r2SCAN gives Sb substituting for Ge (next to 1 Se) in orthorhombic Ge4SeTe3 (Pmc2_1, No. 26) (x_Sb = 6.25%) an a-axis lattice constant of 8.228 Å, a lattice constant b of 4.372 Å, a lattice parameter c of 12.08 Å, an average distance from the dopant site to its nearest neighbor of 2.671 Å and a relative change in mean atomic volume of 0.099 %. r2SCAN predicts that a (10-10) slab of hexagonal Mg3Pd2Ag3 (P-62m, No. 189) (slab thickness = 12.6 Å) has an electron work function of 4.0 eV. PET-OMat-S (machine-learned potential) gives Lu substituting for Ir in IrO2 (P42/mnm) (1 in 8) a substitutional energy of -6.6 eV. r2SCAN gives Nb substituting for Ta in triclinic Ta2Mo9 (P-1, No. 2) (substitution level 1/6) a substitutional energy of 0.2 eV.